We ran DFT-r2SCAN on TiNiAl (Amm2) and found that its mean Bader charge (Ti) is 1.18 e, its mean Bader charge (Ni) is -1.95 e and its mean Bader charge (Al) is 0.77 e.

We ran r²SCAN+rVV10 on La2SbSe5 (Pbam) and found that its unscreened plasma energy of free electrons is 2.05 eV, its least unscreened plasma energy over polarisations is 1.18 eV, its lowest plasmon is 16.19 eV, its sunlight absorbed by an opaque piece is 64 %, its daylight through a 10 nm film is 35 % and its width of hyperbolic range is 0.24 eV.

When Ba₈InGa₂ (Imm2) is calculated with DFT-r2SCAN, the magnetic moment is 0.1 μB per atom.

We ran DFT-r2SCAN on the 119Sn Mössbauer spectrum of La₅Mg₄Sn (P4/mmm) and found that its isomer shift against CaSnO3 or SnO2 (Sn) is 2.02 mm/s, its quadrupole splitting (Sn) is 0.36 mm/s, its field gradient Vzz (Sn) is -4.33 ×10²¹ V/m² and its field gradient's asymmetry (Sn) is 0.00.